SbTaP2I2 (P-6m2), under an applied pressure of 2 GPa
functional: PBE+D3(BJ)
relative volume change: -4.725 %

ZnCdO2 (P4/mmm), at 12 GPa
functional: GGA-PBEsol
relative volume change: -6.210 %

Sn2NaAs2 (R-3m), under an applied pressure of 2 GPa
functional: GGA-PBEsol
relative volume change: -4.707 %

ReMoTe4 (P-6m2), under an applied pressure of 3 GPa
functional: rVV10
relative volume change: -6.532 %

Ag2NaSbS4 (I-42m), under an applied pressure of 4 GPa
functional: GGA-PBE
relative volume change: -8.938 %

Pb2HfTiO6 (P4/mmm), at 2.5 GPa
functional: GGA-PBE
relative volume change: -1.456 %

PbSiGe2 (P3m1), under an applied pressure of 4.5 GPa
functional: GGA-PBE
relative volume change: -7.349 %

Al2B2N3As (R3m), under an applied pressure of 3 GPa
functional: PBE+D3(BJ)
relative volume change: -2.647 %

ordered Sc0.5Ga0.5N (P4/mmm), under an applied pressure of 3 GPa
functional: GGA-PBE
relative volume change: -1.508 %

NbTiCSi (P4/mmm), at 1.5 GPa
functional: GGA-PBE
relative volume change: -0.823 %

Bi2STe2 (R3m), under an applied pressure of 3 GPa
functional: PBE+D3(BJ)
relative volume change: -5.871 %

Ni2Pd5Co3 (P3m1), under an applied pressure of 5 GPa
functional: GGA-PBE
relative volume change: -2.590 %

FeMnVTi (P4mm), under an applied pressure of 10 GPa
functional: GGA-PBEsol
relative volume change: -3.875 %

Cu3O2Se (P-6m2), under an applied pressure of 5 GPa
functional: GGA-PBEsol
relative volume change: -4.031 %

AlB7P8 (P-6m2), under an applied pressure of 6 GPa
functional: PBE+D3(BJ)
relative volume change: -11.99 %

GaAlB2N4 (P3m1), at 2 GPa
functional: rev-vdW-DF2
relative volume change: -4.912 %